Compound, Symmetry, Case, Theory, Mean lattice thermal conductivity in HSE06 at 300 K [W/(m K)], Lattice thermal conductivity in its worst direction at 300 K by the Boltzmann equation in HSE06 [W/(m K)], Ratio of the best direction's lattice thermal conductivity to the worst's at 300 K by the Boltzmann equation in HSE06, "Mean width of the phonons, as a share of their frequency, at 300 K by the Boltzmann equation in HSE06 [%]", Share of the lattice thermal conductivity that is tunnelling between modes at 300 K by the Boltzmann equation in HSE06 [%]
Ga2Al2SnO8 (gallium aluminum tin oxide), C2/m, temperature: 300, Boltzmann equation in the hybrid HSE06, 18.2, 11.52, 2.36, 1.12, 1.76
PtSiS, Pca21, temperature: 300, Boltzmann equation in the hybrid HSE06, 40.7, 31.42, 1.53, 0.21, 0.13